First-principles data

[DD-PBE0] (N2)_i in amorphous In–Ga–Zn–O (In:Ga:Zn = 1:2:1), mean across sites adjacent to voids (remark: a learned potential made the glass; not checked against measurements; a lower hop is often missed; one hop doesn't show how mobile it is): lowest Em (single N2 hop, q = 0) = 2.14 eV
[PBE0-D3(BJ) on r2SCAN+rVV10 geometries] amorphous-phase GeS2, reaction Ge-S + H2S → Ge-SH + H-S of one molecule with one Ge-S bond, one typical bond, r = 2.21 Å, θ(Ge–S–Ge) = 98°, nearest neighbors of attacked Ge: 4 S, of leaving S: 2 Ge (remark: barely checked against measurements; a learned potential made the glass; probably about 0.2 eV too low, to judge by coupled cluster on molecules): E(TS) − E(free molecule) − E(empty glass) = 1.37 eV, activation energy relative to the molecule's lowest-energy state next to the bond = 1.18 eV
[r2SCAN ΔSCF] stack of HfO2 (monoclinic, (010) orientation) between TiN(001) electrodes with its oxygen content raised by 7.5 atoms/nm², Hf atom (bonded to 7 O at 2.05 to 2.40 Å and 1 F at 2.69 Å; bonded to the added F; 3.2 Å into the monoclinic HfO2(010) from the electrode's outer plane) at interstitial F (0.6 Å outside the electrode's outer plane) in a stack (remark: atoms' shifts narrowly missed their lab check; one small model of the interface; includes a wider rearrangement of the stack; atoms move off their sites; the oxide's binding energies are probably too high): Fermi-referenced Hf 4f binding energy of the solid minus the vacuum-referenced value for HfF4 gas = -8.83 eV
[r²SCAN] InAs (F-43m) with a substitutional lead concentration of 1.1×10²¹ cm⁻³ (6.25% of the indium sublattice), periodically arranged neutral impurities, cell dimensions from r2SCAN+rVV10 for the undoped crystal, no spin-orbit interaction (remark: not checked against measurements; the doped cell's gap is inverted; its carriers are neither clearly free nor bound): percentage contribution of lead to the conduction band minimum (CBM) = 6.1 %, conduction-band-edge spin splitting ΔEc (minority − majority) = 0.061 eV
[BEEF-vdW on rev-vdW-DF2 geometries] hydroxylated monoclinic ZrO2(-111) at a bridging-OH density of 4.5 nm⁻², ordered monolayer of the silanetriol C6H8O3Si (O-H* + R-Si(OH)3 → O-Si(OH)2R* + H2O, R = phenyl) (remark: not checked against measurements; the silanes aren't cross-linked; a small difference, which magnifies errors; at one density or more, includes a rearrangement of the surface; at one density or more, protons moved, so the layer isn't quite the equation's product): ΔE per added molecule (2.25 → 4.51 molecules/nm², ΔE < 0 favorable) = -0.3 eV
[TASK on r2SCAN+rVV10 geometries] (001)-oriented ferroelectric Hf0.5Zr0.5O2 film (Pca2_1) sandwiched between short-circuited TaC(001) electrodes, 8 cation layers, ordered alloy, rock-salt TaC strained to match the film, abrupt interfaces, single domain, polarization referenced to cubic fluorite (remark: not checked against measurements; the electrode is strained by up to 5.3%): out-of-plane electric field E_film (negative if opposed to the polarization P) = -8.9 MV/cm
[harmonic transition-state theory on r2SCAN+rVV10//rev-vdW-DF2] CH3CH2I* → CH2CH2I* + H* on Rh(111) precovered with 3.0 PF3/nm², A = 1.01 nm² (remark: the same calculation in rev-vdW-DF2 missed its lab check on clean surfaces' barriers; an adsorbed state may be short-lived; the slab's lower magnetic state isn't used; further bonds break past the saddle): log₁₀(k_−1/s⁻¹), reverse step, per site with θ = 1 for each reacting adsorbate, T = 300 °C = 8.2
[r2SCAN+rVV10] a single O adatom on Re(0001): shortest adatom–Re bond length at the global-minimum site = 2.01 Å, height above the topmost atom of the clean surface at the most stable adsorption site = 1.20 Å, Bader charge at the most stable site = -1.06 e, abs(μ_spin) on the adatom (Hirshfeld, lowest site) = 0.00 Bohr magnetons, energy in the hcp hollow less that in the fcc hollow = -0.553 eV
[r²SCAN] a-Ga-Zn-O (cation ratio Ga:Zn = 1:2), O atom (bonded to 4 Zn; 3.95 Å from the defect) at interstitial H (charge +1; as a hydroxyl; nearest metals Zn at 2.4 Å, Zn at 2.4 Å, Zn at 2.4 Å, Ga at 2.6 Å and Zn at 2.8 Å) (remark: not checked against measurements; a learned potential made the glass; includes a lasting rearrangement of the glass; without the cell's charged background, about 0.2 eV higher per unit of positive charge; with the core hole its sign may differ): initial-state ΔBE(O 1s) vs. the O mean in the defect-free film = -0.06 eV, initial-state O 1s core-level shift (CLS) from the same atom's binding energy in the pristine structure = 0.03 eV
[r2SCAN ΔSCF on r2SCAN+rVV10 geometries] Si(100)-(2×1), with one OH and one H on each dimer, and every OH on the same side of the row, surface O atom (bonded to H and Si, and to Si of the adsorbate; donating an H bond to O; 0.1 Å below the adsorbate-free surface's top heavy atom) beside intact adsorbed SiH2, coverage 0.85 per nm² (remark: its lab check passed, but had no case like this; the surface is metastable, as it has a lower form; at best metastable, as a reacted form is lower): O 1s core ionization energy (relative to the vacuum level of the surface with no adsorbate, calibrated using one experimental peak) = 537.83 eV
[HSE] wurtzite GaN (space group No. 186), tantalum at an interstitial site, total magnetic moment 1 μB for q = +4 and 0 μB for q = +3, metastable configuration at q = +4 (remark: the same atoms are lower as another defect; an unsure charge correction): mass-weighted atomic displacement between the relaxed +4 and +3 charge states = 2.54 amu^½ Å, largest atom displacement on changing charge state, +4/+3 = 0.14 Å
[ωB97X-D3(BJ)] reactant complex of the gas-phase protolysis Ru(Me-amd)2(CO)2 + CH3CH(CH3)OH → Ru(CH3CH(CH3)O)(Me-amd)(CO)2 + HMe-amd, singlet; HMe-amd: N,N'-dimethylacetamidine, Me-amd: N,N'-dimethylacetamidinate: r(Ru–N) of the scissile bond = 2.09 Å, Ru-N Mayer bond order (bond broken by the reaction) = 0.92, r(H–O) of the scissile bond = 0.97 Å, H-O Mayer bond order (bond broken by the reaction) = 0.91, ruthenium–oxygen distance for the bond that the reaction forms = 4.16 Å, Ru-O Mayer bond order (bond formed by the reaction) = 0.00
[HSE] cubic GaAs, iridium at an interstitial site, charge +2, spin 1/2, about Cs symmetry, nucleus: Ga with 4 As at 2.44 to 2.47 Å, 4.1 Å from the atom with the most spin, mean of 2 alike (remark: the isotropic part lacks core polarization): isotropic hyperfine parameter a(⁶⁹Ga) = 79.2 MHz, anisotropic part (A∥ − a_iso)/2 of the ⁶⁹Ga hyperfine interaction = 7.60 MHz
[GGA-PBEsol] OH-terminated amorphous SiO2 (4.1 OH nm⁻²), band of the O-H stretch of hydrogen-bonded OH bonded to Si (the 2nd highest in wavenumber of 3 such; one mode per cell) at the reacting site after the step O-H* + SiMe3(OMe) → O-SiMe2(OMe)* + CH4, simulation cell of 1.5 nm² (remark: such values missed their lab check in r2SCAN+rVV10; one small patch, and a learned potential made the glass; the product may have lower forms): harmonic frequency = 3050 cm-1
[G0W0 from r2SCAN + r2SCAN relaxation energies] C1 N4 Si2 (space group No. 41), lanthanum-for-carbon substitution (remark: less sure for a partly filled d or f shell; the carriers may be the host's own; a charge may not be stable; the host's gap may be too narrow; not converged with the cell's size; not checked against measurements): (−/2−) thermodynamic transition level above the valence band edge = 5.66 eV
[r²SCAN] monoclinic HfO2, hydrogen at an interstitial site adjacent to an oxygen vacancy, at the O site with 4 Hf neighbors (average distance 2.20 Å), spin moment 1 μB in the 0 charge state and 0 μB in the -1 charge state, with the 0 charge state in a metastable structure (remark: one charge is never the lowest (negative U); one vibration describes it poorly; from an extrapolated curve; such values missed their lab check): SHR in charge state -1, from the geometry of charge state 0 = 20
[GGA-PBEsol] Cu (space group No. 225), B adatom on the (111) surface, B at the square-microfacet, close-packed A step of an unreconstructed (557) surface (terraces 12.4 Å wide), hcp hollow, one B per 7.6 Å of step edge, with 1 Cu neighbours on the terrace and 2 at the step edge: height h above the ideal (unrelaxed) step edge = 1.02 Å, signed horizontal distance from the ideal, unrelaxed step edge (downhill positive) = -0.81 Å, d_min(B-Cu) = 1.89 Å
[r²SCAN] amorphous mixed oxide of indium, gallium and zinc in the atomic proportions 2:3:1, In atom (with a share of the trapped electrons; neighbours O at 2.21, 2.26, 2.50 and 2.52 Å; nearest metal In at 2.91 Å; 2.82 Å from the defect) at interstitial H (charge -1; as a hydroxyl; nearest metals Ga at 2.3 Å, Ga at 2.3 Å, Ga at 2.7 Å, In at 2.8 Å and In at 2.9 Å) (remark: not checked against measurements; a learned potential made the glass; metals trap two of the electrons, and in HSE06 such forms are almost never as stable as charge +1; without the cell's charged background, about 0.2 eV higher per unit of positive charge; with the core hole its sign may differ): initial-state ΔBE(In 1s) vs. the In mean in the defect-free film = 0.39 eV, initial-state In 1s core-level shift (CLS) from the same atom's binding energy in the pristine structure = -0.28 eV
[HSE] amorphous mixed oxide of indium, gallium and zinc in the atomic proportions 1:3:6, O vacancy (charge +1; the missing O was bonded to 1 Ga and 3 Zn; nearest metals Zn at 2.1 Å, Zn at 2.2 Å, Zn at 2.5 Å, Ga at 2.5 Å and Ga at 3.1 Å) (remark: not checked against measurements; a learned potential made the glass): excess energy over the mean of the next higher and next lower charge states (positive means never the ground state) = 1.43 eV
[HSE06 ΔSCF on r2SCAN+rVV10 geometries] a-Al2O3 with F coverage of 7.2 nm⁻², F atom (bonded to C; F-C 1.30 Å; one of 4 alike) of intact adsorbed hexafluorobutadiene, surface coverage 0.90 nm⁻² (remark: not checked against measurements; one small patch, and a learned potential made the glass; the surface is metastable, as it has a lower form): gas-phase-referenced F 1s CLS (C4F6, F bonded to C, F–C 1.31 Å) = 0.04 eV
[DD-PBE0 on HSE06 geometries] wurtzite AlN (space group P63mc), Ge on Al's site next to S on N's site, charge -1, spin 1/2, about Cs symmetry, nucleus: Al with 4 N at 1.89 to 1.92 Å and 1 Ge at 2.58 Å, 2.58 Å from the atom with the most spin, mean of 2 alike: ²⁷Al CQ = 1.73 MHz, net unpaired spin inside the atomic Voronoi polyhedron = 0.062 electrons
[r²SCAN] N1 Ta2 (space group No. 162), iron at an interstitial site: q_Bader(Fe) = -1.14 e, magnetic moment on the Fe atom = 0 Bohr magnetons, defect relaxation volume = 11.2 Å^3, d_min(Fe-Ta) = 2.29 Å, d_min(Fe-N) = 2.56 Å
[HSE] diamond (C), native carbon interstitial adjacent to a substitutional germanium atom, charge +1, spin 1/2, about C1 symmetry, nucleus: Ge with 4 C at 1.78 to 1.82 Å, part of the defect, 2.38 Å from the atom with the most spin (remark: the isotropic part lacks core polarization): ⁷³Ge hyperfine principal value A1 (ordered by increasing magnitude) = 3.44 MHz, ⁷³Ge principal hyperfine coupling constant of intermediate magnitude = 4.25 MHz, principal ⁷³Ge HFCC of greatest magnitude = 4.97 MHz
[HSE06 on r2SCAN geometries] CdTe:I (F-43m, N_I = 4.5×10²⁰ cm⁻³, 3.12% of Te sites), periodically arranged neutral impurities, cell dimensions from r2SCAN+rVV10 for the undoped crystal, no spin-orbit interaction (remark: not checked against measurements): impurity potential seen by electrons 1.21 eV from EC at a crystal momentum transfer of 0.48 Å⁻¹ (rms matrix element × V_cell) = 4 eV Å³
[LAK on r2SCAN geometries] amorphous mixed oxide of indium, gallium and zinc in the atomic proportions 5:1:6, Zn atom (bonded to 4 O at 1.93 to 2.02 Å), pristine structure from quench run 6 (remark: such values missed their lab check; a learned potential made the glass): QCC C_Q for Zn-67 = 18.8 MHz
[GGA-PBEsol] β-Si3N4(0001) with 6.0 NH2/nm² and 6.0 NH/nm², band of the Si-N stretch of NH2 bonded to Si (mixed with the motion of the slab's own bonds; 3 modes per cell) at the reacting site after the step N-H* + SiMe3(NMe2) → N-SiMe2(NMe2)* + CH4, simulation cell of 1.5 nm² (remark: the product may have lower forms): average length of the stretching bonds = 1.731 Å
[HISS] N_O point defect close to the interface of amorphous SiO2 on amorphous InGaZnO4, 6.5 Å into the amorphous InGaZnO4 from interface 1, at a site bonded to 1 Ga + 1 In + 1 Zn, Fermi level at the VBM of amorphous InGaZnO4, against N2 molecules and O2 molecules (remark: one site in one model; includes a wider rearrangement of the stack; a lower state of another sort isn't counted; not converged with the cell's size; an unsure charge correction; not checked against measurements): ΔEf, charge state +5 = -8.80 eV
[r2SCAN+rVV10] surface obtained from bare rutile GeO2(110) by removing 3.7 O per nm² and incorporating 2 F for every O lost, reaction O(surface) + 2 HF(g) → 2 F(surface) + H2O(g), cell area 1.07 nm² (remark: not checked against measurements; sensitive to the slab's thickness): avg. reaction energy, zero to current coverage = -1.46 eV, mean ΔE_rxn from 2.8 nm⁻² up to this coverage = -1.05 eV
[GGA-PBEsol] Nb (space group No. 229), V_{Nb}-mediated In_{Nb} diffusion, path: the lowest for long-range travel: activation energy for migration = 0.70 eV
[LAK on r2SCAN geometries] a-Ga-Zn-O (cation ratio Ga:Zn = 1:5), O atom (bonded to 3 Zn at 1.91 to 1.96 Å), pristine structure from quench run 4 (remark: such values missed their lab check; a learned potential made the glass): ¹⁷O C_Q = 3.63 MHz
[DD-PBE0 on HSE06 geometries] Hf1 O4 Zr1 (space group No. 7), titanium-for-hafnium substitution adjacent to an aluminum-for-zirconium substitution, polar orthorhombic phase, Hf and Zr in alternate (001) planes, charge 0, spin 1/2, about C1 symmetry, nucleus: Ti with 7 O at 1.89 to 2.60 Å, part of the defect, 3.21 Å from the atom with the most spin (remark: a lower, rearranged state exists): net unpaired spin inside the atomic Voronoi polyhedron = -0.004 electrons
[r²SCAN] amorphous mixed oxide of indium, gallium and zinc in the atomic proportions 1:1:4, O atom (bonded to 1 In and 2 Zn; 3.53 Å from the defect) at an O vacancy (charge +2; the missing O was bonded to 1 In and 2 Zn; nearest metals Zn at 1.9 Å, Zn at 2.2 Å, Zn at 2.6 Å, In at 3.0 Å and In at 3.4 Å) (remark: such values missed their lab check; a learned potential made the glass): ¹⁷O C_Q = 4.84 MHz, EFG tensor asymmetry = 0.79